First-principles data

Q: What does the study of doping limits (r²SCAN, against HSE06's band edges) give for B1 Cu2 Ga1 S4 [I-4]?
A: The n-type pinning energy below the CBM is 1.80 eV, the lowest Fermi level attainable by p-type doping, referenced to the VBM is -0.28 eV and the max(n-type doping limit below CBM, p-type doping limit above VBM) is 1.80 eV.

Q: What does the study of doping limits (r²SCAN, against HSE06's band edges) give for Mg2 O8 Sn3 [P6₃mc]?
A: The n-type pinning energy below the CBM is -0.27 eV and the lowest Fermi level attainable by p-type doping, referenced to the VBM is 2.07 eV.

Task: estimate the the study of doping limits (r²SCAN, against HSE06's band edges) result for Ga10 O19 Sn2 [Cmc2₁].
Answer: n-type pinning energy below the CBM 1.05 eV and lowest Fermi level attainable by p-type doping, referenced to the VBM 2.07 eV

Task: estimate the the study of doping limits (r²SCAN, against HSE06's band edges) result for MgCN2 [R-3m].
Answer: n-type pinning energy below the CBM 0.84 eV, lowest Fermi level attainable by p-type doping, referenced to the VBM 1.18 eV and max(n-type doping limit below CBM, p-type doping limit above VBM) 1.18 eV

Q: What does the study of doping limits (r²SCAN+rVV10, against HSE06's band edges) give for tetradymite-type Sb₂Te₂Se?
A: The n-type pinning energy below the CBM is 0.03 eV and the lowest Fermi level attainable by p-type doping, referenced to the VBM is -0.56 eV.

Q: What does the study of doping limits (r²SCAN, against HSE06's band edges) give for kesterite Ag₂CdSnS₄?
A: The n-type pinning energy below the CBM is 0.035 eV.

Q: What does the study of doping limits (r²SCAN+rVV10, against HSE06's band edges) give for Sb4 Se3 Te3 [Cm]?
A: The n-type pinning energy below the CBM is 0.09 eV, the lowest Fermi level attainable by p-type doping, referenced to the VBM is -0.46 eV and the minimum of the electron and hole doping limits is -0.46 eV.

Q: What does the study of doping limits (r²SCAN, against HSE06's band edges) give for antiferrodistortive SrTiO₃?
A: The n-type pinning energy below the CBM is -1.24 eV and the lowest Fermi level attainable by p-type doping, referenced to the VBM is 1.11 eV.

Q: What does the study of doping limits (r²SCAN+rVV10, against HSE06's band edges) give for AgMg2InS4 [Cm]?
A: The n-type pinning energy below the CBM is 0.47 eV and the lowest Fermi level attainable by p-type doping, referenced to the VBM is 0.40 eV.

Q: What does the study of doping limits (r²SCAN, against HSE06's band edges) give for Cu2 Li1 S4 Sb1 [I-42m]?
A: The n-type pinning energy below the CBM is 0.18 eV and the lowest Fermi level attainable by p-type doping, referenced to the VBM is -0.49 eV.

Q: What does the study of doping limits (r²SCAN, against HSE06's band edges) give for B-Ta₂O₅?
A: The n-type pinning energy below the CBM is -0.47 eV and the lowest Fermi level attainable by p-type doping, referenced to the VBM is 1.74 eV.

Q: What does the study of doping limits (r²SCAN+rVV10, against HSE06's band edges) give for Cd2 Te3 Zn1 [Cc]?
A: The n-type pinning energy below the CBM is -0.04 eV, the lowest Fermi level attainable by p-type doping, referenced to the VBM is -0.38 eV and the minimum of the electron and hole doping limits is -0.38 eV.

Q: What does the study of doping limits (r²SCAN+rVV10, against HSE06's band edges) give for As2 Ge3 Se6 [R-3m]?
A: The n-type pinning energy below the CBM is 1.12 eV and the lowest Fermi level attainable by p-type doping, referenced to the VBM is -0.08 eV.

Q: What does the study of doping limits (r²SCAN, against HSE06's band edges) give for Na2PdS2 [Cmc21]?
A: The n-type pinning energy below the CBM is -0.12 eV and the lowest Fermi level attainable by p-type doping, referenced to the VBM is -0.60 eV.

Task: estimate the the study of doping limits (r²SCAN, against HSE06's band edges) result for CaCu2O4 [I41/a].
Answer: n-type pinning energy below the CBM -1.55 eV and lowest Fermi level attainable by p-type doping, referenced to the VBM 0.58 eV

Q: What does the study of doping limits (r²SCAN, against HSE06's band edges) give for pyrochlore-type Sc₂Si₂O₇?
A: The n-type pinning energy below the CBM is 1.05 eV and the lowest Fermi level attainable by p-type doping, referenced to the VBM is 1.21 eV.

Q: What does the study of doping limits (r²SCAN, against HSE06's band edges) give for perovskite PrGaO₃?
A: The n-type pinning energy below the CBM is 1.039 eV and the lowest Fermi level attainable by p-type doping, referenced to the VBM is 1.14 eV.

Q: What does the study of doping limits (r²SCAN+rVV10, against HSE06's band edges) give for Bi2 S2 Se1 [R-3m]?
A: The n-type pinning energy below the CBM is -0.18 eV, the lowest Fermi level attainable by p-type doping, referenced to the VBM is 0.37 eV and the max(n-type doping limit below CBM, p-type doping limit above VBM) is 0.37 eV.

Q: What does the study of doping limits (r²SCAN+rVV10, against HSE06's band edges) give for Mg1 Te4 Zn3 [P-43m]?
A: The n-type pinning energy below the CBM is 0.38 eV and the lowest Fermi level attainable by p-type doping, referenced to the VBM is -0.28 eV.

Q: What does the study of doping limits (r²SCAN+rVV10, against HSE06's band edges) give for Cd3 Te4 Zn1 [P-43m]?
A: The n-type pinning energy below the CBM is -0.09 eV and the lowest Fermi level attainable by p-type doping, referenced to the VBM is -0.34 eV.

Task: estimate the the study of doping limits (r²SCAN, against HSE06's band edges) result for TiSnO4 [Cmmm].
Answer: n-type pinning energy below the CBM -0.31 eV and lowest Fermi level attainable by p-type doping, referenced to the VBM 1.11 eV

Q: What does the study of doping limits (r²SCAN, against HSE06's band edges) give for Te1 Zn1?
A: The n-type pinning energy below the CBM is 0.37 eV, the lowest Fermi level attainable by p-type doping, referenced to the VBM is -0.57 eV and the max(n-type doping limit below CBM, p-type doping limit above VBM) is 0.37 eV.

Task: estimate the the study of doping limits (r²SCAN, against HSE06's band edges) result for Be1 Cd3 S4 [I-42m].
Answer: n-type pinning energy below the CBM -0.33 eV, lowest Fermi level attainable by p-type doping, referenced to the VBM 0.08 eV and minimum of the electron and hole doping limits -0.33 eV

Q: What does the study of doping limits (r²SCAN, against HSE06's band edges) give for Ag2 In2 S1 Te3 [C2]?
A: The n-type pinning energy below the CBM is -0.04 eV and the lowest Fermi level attainable by p-type doping, referenced to the VBM is -0.03 eV.